Calculated properties

Ba2CuSi2O7 in P-421m, Sb replacing Si (Sb_Si), 1 out of 8 by GGA-PBEsol -> net μ_spin per cell 3 μB, highest spin moment of any atom 0.552 μB
Sc8C3NS3 in R-3m, Hf replacing Sc (Hf_Sc) (6-fold site), 1 out of 16 by r²SCAN+SOC -> N(E) within ~0.4 eV of E_F 0.314 states/eV per atom
AuSn4, (010) film, about 12 Å thick, with Ge for the outermost Sn by HSE -> theoretical VBM–CBM gap 0.00 eV
Yb3LuO4Cl4 in Pm by rev-vdW-DF2 -> ρ_calc 6.845 g/cm³, average distance from each atom to its closest neighbor 2.385 angstrom, a-axis length 6.406 angstrom, cell length b 3.698 angstrom, unit-cell edge length c 9.459 angstrom, conventional unit-cell parameter β 103.0 °